DFT results

We ran DFT-r2SCAN on V5Cr [Cmmm, No. 65] and found that its density of states within about 0.4 eV of the Fermi level is 1.321 states/eV per atom. We ran DFT-HSE06 on Sc6Pt4AlGa [C2/m, No. 12] and found that its density of states within about 0.4 eV of the Fermi level is 0.458 states/eV per atom and its highest zone-centre vibration of the computed cell is 378.7 cm⁻¹. When Ru6ZnGaSn4 [P6/mmm] is calculated with DFT-PBEsol, the density of states within about 0.4 eV of the Fermi level is 1.152 states/eV per atom, the spin polarisation near the Fermi level is -8.33 %, the elastic constant C11 is 188.3 GPa, the elastic constant C12 is 187.8 GPa, the elastic constant C13 is 100.5 GPa and the elastic constant C33 is 259.3 GPa. We ran optB88-vdW on TiVC [I-42d, No. 122] and found that its density of states within about 0.4 eV of the Fermi level is 0.579 states/eV per atom. We ran DFT-HSE06 on AgCuGa4 [P4/mmm] and found that its density of states within about 0.4 eV of the Fermi level is 0.255 states/eV per atom. When CoRu3Pd4Si4 [I-42m, No. 121] is calculated with r2SCAN+rVV10, the density of states within about 0.4 eV of the Fermi level is 0.675 states/eV per atom, the spin polarisation near the Fermi level is -22.78 % and the largest spin moment on one atom is 1.433 μB. We ran DFT-HSE06 on Gd3AlO [P-4m2, No. 115] and found that its density of states within about 0.4 eV of the Fermi level is 0.437 states/eV per atom and its largest spin moment on one atom is 7.113 μB. We ran DFT-PBEsol on Ni2CuAl [Fmmm, No. 69] and found that its density of states within about 0.4 eV of the Fermi level is 0.404 states/eV per atom. We ran DFT-r2SCAN on SrMgAuGe2 [I-4m2, No. 119] and found that its density of states within about 0.4 eV of the Fermi level is 0.225 states/eV per atom and its highest zone-centre vibration of the computed cell is 268.4 cm⁻¹. When Co8Al3C [P422, No. 89] (in the unit cell of W8Al3C) is calculated with BEEF-vdW, the density of states within about 0.4 eV of the Fermi level is 1.410 states/eV per atom, the spin polarisation near the Fermi level is -72.26 % and the largest spin moment on one atom is 1.589 μB. We ran r2SCAN+D3(BJ) on ZrTi3Te8 [R-3m, No. 166] (uniaxial strain ε = -1% along [1-100]) and found that its density of states within about 0.4 eV of the Fermi level is 0.389 states/eV per atom, its energy relative to the unstrained cell is 0.492 meV/atom and its uniaxial stress, positive in tension is -0.606 GPa. When Ga4Al2N4SbP [Cm, No. 8] ((100) in-plane biaxial strain of +3%, no out-of-plane cell relaxation) is calculated with DFT (LDA), the density of states within about 0.4 eV of the Fermi level is 0.116 states/eV per atom. We ran WC on V3CrRu4 [Im-3m] and found that its density of states within about 0.4 eV of the Fermi level is 1.299 states/eV per atom, its spin polarisation near the Fermi level is 23.84 % and its largest spin moment on one atom is 2.249 μB. We ran r2SCAN+SOC on Sc6Sb2PS3 [C2/m] and found that its density of states within about 0.4 eV of the Fermi level is 0.413 states/eV per atom. When Sr3TiAl2O9 [P-3m1, No. 164] (biaxial ε∥ = +0.5%, (0001) plane) is calculated with vdW-DF-cx, the density of states within about 0.4 eV of the Fermi level is 0.564 states/eV per atom. When fcc Pt is calculated with DFT (LDA), the density of states within about 0.4 eV of the Fermi level is 1.484 states/eV per atom. We ran DFT-r2SCAN on Ti2RhAl8 [P4/mmm, No. 123] and found that its density of states within about 0.4 eV of the Fermi level is 0.422 states/eV per atom. We ran DFT-PBEsol on Mg3La2 [C2/m, No. 12] (remark: doubtful: the cells may differ in a second way, such as a distortion that only some of them made, so their differences needn't come from the stated change) and found that its density of states within about 0.4 eV of the Fermi level is 0.881 states/eV per atom and its highest zone-centre vibration of the computed cell is 227.5 cm⁻¹. When Sr4Ir2Pt2CN3 [Fmmm, No. 69] is calculated with DFT-r2SCAN, the density of states within about 0.4 eV of the Fermi level is 0.288 states/eV per atom and the highest zone-centre vibration of the computed cell is 963.5 cm⁻¹. We ran DFT-PBEsol on NbAgNi4 [F-43m, No. 216] and found that its density of states within about 0.4 eV of the Fermi level is 0.753 states/eV per atom, its shear modulus (Hill average) is 103.4 GPa, its Young's modulus (Hill average) is 268.4 GPa, its elastic constant C11 is 335.0 GPa, its elastic constant C12 is 164.2 GPa and its elastic constant C44 is 117.5 GPa. We ran DFT (LDA) on Hf2MnIr [I4/mmm] and found that its density of states within about 0.4 eV of the Fermi level is 0.446 states/eV per atom. When BaZn2AlGe [Fmm2, No. 42] is calculated with vdW-DF3-opt2, the density of states within about 0.4 eV of the Fermi level is 0.334 states/eV per atom. When Sn4Te4SeS [P2/m, No. 10] is calculated with vdW-DF2 (remark: doubtful: the cells may differ in a second way, such as a distortion that only some of them made, so their differences needn't come from the stated change), the density of states within about 0.4 eV of the Fermi level is 0.606 states/eV per atom, the highest zone-centre vibration of the computed cell is 140.6 cm⁻¹ and the energy of mixing from Sn2Te2Se and Sn2Te2S in the R-3m structure is 0.617 meV/atom. When BaAg2Sn2 [Fmmm, No. 69] is calculated with r2SCAN+SOC, the density of states within about 0.4 eV of the Fermi level is 0.373 states/eV per atom.